DFT results

compound; case; functional; remark; result
amorphous indium-gallium oxide (1:5 In:Ga); "Ga atom (with a share of the trapped electrons; neighbours O at 1.85, 1.98, 2.03 and 2.05 Å; nearest metal Ga at 2.55 Å; 2.21 Å from the defect) at an O vacancy holding one H (charge -1; as H on metal; the missing O was bonded to 3 Ga; nearest metals Ga at 2.1 Å, Ga at 2.2 Å, Ga at 2.3 Å, Ga at 3.1 Å and Ga at 3.7 Å)"; r²SCAN; "such values missed their lab check; a learned potential made the glass; metals trap two of the electrons, and in HSE06 such forms are almost never as stable as charge +1; includes a lasting rearrangement of the glass"; "⁷¹Ga quadrupolar coupling constant C_Q -24.0 MHz; EFG tensor asymmetry 0.49"
amorphous In-Ga-Zn oxide (In:Ga:Zn = 2:2:1); "Ga atom (bonded to 4 O; 2.99 Å from the defect) at interstitial H (charge -1; as a hydroxyl; nearest metals Zn at 2.5 Å, Ga at 2.5 Å, In at 2.7 Å, Ga at 2.8 Å and Ga at 2.8 Å)"; LAK on r²SCAN geometries; "such values missed their lab check; a learned potential made the glass; metals trap two of the electrons, and in HSE06 such forms are almost never as stable as charge +1"; ⁷¹Ga quadrupolar coupling constant C_Q -12.9 MHz
amorphous Ga-Zn oxide (Ga:Zn = 1:2); "Ga atom (with a share of the trapped electrons; neighbours O at 1.86, 1.88 and 2.12 Å; nearest metal Zn at 2.49 Å; 1.48 Å from the defect) at an O vacancy (charge 0; the missing O was bonded to 1 Ga and 2 Zn; nearest metals Zn at 1.4 Å, Ga at 1.5 Å, Zn at 2.2 Å, Ga at 3.2 Å and Ga at 3.5 Å)"; HSE06 on r²SCAN geometries; "such values missed their lab check; a learned potential made the glass"; "⁷¹Ga quadrupolar coupling constant C_Q 31.0 MHz; EFG tensor asymmetry 0.76"
underdense amorphous InGaZnO4 of density 5.24 g/cm³; Ga atom (bonded to 4 O at 1.81 to 1.88 Å), pristine, quenched model 4; LAK on r²SCAN geometries; "such values missed their lab check; a learned potential made the glass"; ⁷¹Ga quadrupolar coupling constant C_Q 14.6 MHz
amorphous In-Ga-Zn-O (In:Ga:Zn = 1:3:2); "Ga atom (bonded to 6 O; to 4 O without the defect; 3.89 Å from the defect) at an O vacancy (charge +2; the missing O was bonded to 1 In, 1 Ga and 1 Zn; nearest metals In at 2.2 Å, Ga at 2.5 Å, Zn at 2.7 Å, Zn at 3.0 Å and Ga at 3.8 Å)"; LAK on r²SCAN geometries; "such values missed their lab check; a learned potential made the glass; includes a lasting rearrangement of the glass"; ⁷¹Ga quadrupolar coupling constant C_Q 14.9 MHz
amorphous In-Ga-Zn oxide (In:Ga:Zn = 2:1:1); "Ga atom (bonded to 4 O; 3.39 Å from the defect) at an O vacancy (charge 0; the missing O was bonded to 2 In and 1 Ga; nearest metals In at 1.6 Å, In at 1.8 Å, In at 2.7 Å, Ga at 2.8 Å and Ga at 3.4 Å)"; r²SCAN; "such values missed their lab check; a learned potential made the glass"; "⁷¹Ga quadrupolar coupling constant C_Q 24.9 MHz; EFG tensor asymmetry 0.24"
amorphous Ga-Zn oxide (Ga:Zn = 5:1); "Ga atom (bonded to 5 O; to 4 O without the defect; 2.88 Å from the defect) at interstitial H (charge -1; as a hydroxyl; nearest metals Ga at 2.3 Å, Ga at 2.4 Å, Ga at 2.4 Å, Ga at 2.9 Å and Ga at 3.0 Å)"; LAK on r²SCAN geometries; "such values missed their lab check; a learned potential made the glass; metals trap two of the electrons, and in HSE06 such forms are almost never as stable as charge +1"; ⁷¹Ga quadrupolar coupling constant C_Q -8.7 MHz
amorphous In-Ga-Zn-O (In:Ga:Zn = 1:3:6); "Ga atom (neighbours O at 1.83, 1.85 and 1.90 Å; H at 1.57 Å; nearest metal Zn at 3.05 Å; 1.57 Å from the defect) at an O vacancy holding two H (charge +2; as one H on metal and a hydroxyl; the missing O was bonded to 1 In, 1 Ga and 1 Zn; nearest metals Ga at 2.1 Å, Zn at 2.5 Å, In at 2.7 Å, Zn at 3.3 Å and Ga at 3.5 Å)"; r²SCAN; "such values missed their lab check; a learned potential made the glass"; "⁷¹Ga quadrupolar coupling constant C_Q 20.5 MHz; EFG tensor asymmetry 0.88"
amorphous indium-gallium oxide (1:1 In:Ga); "Ga atom (bonded to 4 O; 3.23 Å from the defect) at an O vacancy (charge 0; the missing O was bonded to 2 In and 1 Ga; nearest metals Ga at 1.5 Å, In at 1.7 Å, In at 2.7 Å, Ga at 3.1 Å and Ga at 3.2 Å)"; HSE06 on r²SCAN geometries; "such values missed their lab check; a learned potential made the glass"; ⁷¹Ga quadrupolar coupling constant C_Q 21.1 MHz
amorphous In-Ga-Zn-O (In:Ga:Zn = 2:1:2); "Ga atom (bonded to 4 O; 3.27 Å from the defect) at interstitial H (charge -1; as a hydroxyl; nearest metals Ga at 2.3 Å, In at 2.4 Å, In at 2.6 Å, Zn at 2.7 Å and In at 2.9 Å)"; HSE06 on r²SCAN geometries; "such values missed their lab check; a learned potential made the glass; metals trap two of the electrons, and in HSE06 such forms are almost never as stable as charge +1; the sign means little, as η is near 1"; ⁷¹Ga quadrupolar coupling constant C_Q -26.0 MHz
amorphous In-Ga-Zn-O (In:Ga:Zn = 4:2:3); "Ga atom (bonded to 4 O; 2.79 Å from the defect) at interstitial H (charge +1; as a hydroxyl; nearest metals In at 2.6 Å, In at 2.6 Å, In at 2.7 Å, Ga at 2.8 Å and In at 3.0 Å)"; LAK on r²SCAN geometries; "such values missed their lab check; a learned potential made the glass"; ⁷¹Ga quadrupolar coupling constant C_Q -4.9 MHz
non-crystalline Ga2O3; "Ga atom (bonded to 4 O; 2.71 Å from the defect) at interstitial H (charge +1; as a hydroxyl; nearest metals Ga at 2.4 Å, Ga at 2.5 Å, Ga at 2.6 Å, Ga at 2.7 Å and Ga at 3.2 Å)"; LAK on r²SCAN geometries; "such values missed their lab check; a learned potential made the glass; the sign means little, as η is near 1"; ⁷¹Ga quadrupolar coupling constant C_Q -10.8 MHz